compound & system & method & remark & result \\
\hline
bare Cu(111) & reaction [C2H2N3]* + Ru(tmm)(CO)3 → [C2H2N3]Ru(tmm)(CO)2* + CO (Ru(tmm)(CO)3 = tricarbonyl(trimethylenemethane)ruthenium) at a full inhibitor layer of 1,2,4-triazole (bound by triazole → C2H2N3* + ½ H2; 5.4 per nm²), less one molecule per cell,, 1.48 nm² cell & rev-vdW-DF2//r2SCAN+rVV10 & not checked against measurements; a spectator ligand has slipped on or left its metal; an unconfirmed saddle; its electronic state is in doubt; the top may be a constrained point on the way into the layer & TS energy relative to separated reactants 1.00 eV; energy barrier with respect to the adsorbed state 1.43 eV \\
clean TiN(100) & reaction MoCl5 → MoCl4* + Cl* at a full inhibitor layer of iodoethane (bound by EtI → C2H5* + I*; 1.7 per nm²), less one molecule per cell,, 1.78 nm² cell & r2SCAN+rVV10 & not checked against measurements; an unconfirmed saddle; its electronic state is in doubt; the inhibitors move aside, over an unknown barrier & TS energy relative to separated reactants -5.14 eV; energy barrier with respect to the adsorbed state 1.07 eV; increase in TS energy caused by the inhibitor, relative to the uninhibited surface, each at its best site 0.49 eV \\
bare W(110) slab & reaction AlEt3 → AlEt2* + Et* (AlEt3 = triethylaluminium) at a full inhibitor layer of butanethiol (bound by BuSH → C4H9S* + ½ H2; 6.1 per nm²), 1.48 nm² cell & optB88-vdW//r2SCAN+rVV10 & not checked against measurements; from a constrained structure, not a true saddle & TS energy relative to separated reactants 4.73 eV; energy barrier with respect to the adsorbed state 5.41 eV; increase in TS energy caused by the inhibitor, relative to the uninhibited surface, each at its best site 6.88 eV \\
amorphous HfO2 with 6.7 OH per nm² & reaction [C6H6N]* + GaCl3 → Cl* + [C6H6N]GaCl2 at a full inhibitor layer of aniline (bound by aniline + OH* → C6H6N* + H2O; 4.2 per nm²), 1.19 nm² cell & optB88-vdW//r2SCAN+rVV10 & not checked against measurements; from a constrained structure, not a true saddle; one patch of a glass that a learned potential made; the top may be a constrained point on the way into the layer & TS energy relative to separated reactants -0.18 eV \\
amorphous SiO2 with 4.1 OH per nm² & reaction O-[C3H9Si]* + SiH2I2 → O-SiH2I* + [C3H9Si]I at a full inhibitor layer of (dimethylamino)trimethylsilane (bound by SiMe3(NMe2) + H* → SiC3H9* + C2H7N; 2.8 per nm²), less one molecule per cell,, 1.45 nm² cell & r2SCAN+rVV10 & not checked against measurements; one patch of a glass that a learned potential made; the slab has a lower form & TS energy relative to separated reactants 1.84 eV; energy barrier with respect to the adsorbed state 2.35 eV; ΔE, separated reactants → adsorbed products -0.19 eV; reaction energy including product desorption, relative to the separated reactants 0.05 eV \\
bare Ru(0001) & reaction Ru(acac)2(CO)2 → Ru(acac)2(CO)* + CO* (Ru(acac)2(CO)2 = bis(acetylacetonato)dicarbonylruthenium) at a full inhibitor layer of butanethiol (bound by BuSH → C4H9S* + ½ H2; 5.7 per nm²), 1.57 nm² cell & rev-vdW-DF2//r2SCAN+rVV10 & not checked against measurements; a surface atom is drawn up, over an unknown barrier; from a constrained structure, not a true saddle & TS energy relative to separated reactants 5.60 eV; energy barrier with respect to the adsorbed state 6.12 eV; increase in TS energy caused by the inhibitor, relative to the uninhibited surface, each at its best site 8.60 eV \\
bare Mo(110) slab & reaction MoF6 → MoF4* + F* + F* at a full inhibitor layer of butanethiol (bound by BuSH → C4H9S* + ½ H2; 5.9 per nm²), 1.54 nm² cell & rev-vdW-DF2//r2SCAN+rVV10 & not checked against measurements; the inhibitors move aside, over an unknown barrier; the top may be a constrained point on the way into the layer & TS energy relative to separated reactants 0.49 eV \\
wurtzite CoO(0001) with 5.7 bridging OH per nm² (a model of cobalt's native oxide) & reaction [C4H9O3P]* + Hf(NMe2)4 → NMe2* + [C4H9O3P]Hf(NMe2)3* (Hf(NMe2)4 = tetrakis(dimethylamido)hafnium) at a full inhibitor layer of butylphosphonic acid (bound by BuPO3H2 → PC4H10O3* + H*; 2.8 per nm²), less one molecule per cell,, 1.40 nm² cell & optB88-vdW//r2SCAN+rVV10 & not checked against measurements; from a constrained structure, not a true saddle; this method nearly closes the oxide's gap & TS energy relative to separated reactants -0.38 eV \\
amorphous Al$_2$O$_3$ film surface with an areal OH density of 7.2/nm² & reaction O-H* + ZnEt2 → O-ZnEt* + C2H6 (ZnEt2 = diethylzinc) at a full inhibitor layer of (dimethylamino)trimethylsilane (bound by SiMe3(NMe2) + H* → SiC3H9* + C2H7N; 2.7 per nm²), 1.11 nm² cell & ωB97M-V//r2SCAN+rVV10 & not checked against measurements; one patch of a glass that a learned potential made; the slab has a lower form & TS energy relative to separated reactants 0.03 eV; energy barrier with respect to the adsorbed state 0.84 eV; increase in TS energy caused by the inhibitor, relative to the uninhibited surface, each at its best site 0.59 eV; ΔE, separated reactants → adsorbed products -1.75 eV; reaction energy including product desorption, relative to the separated reactants -1.38 eV \\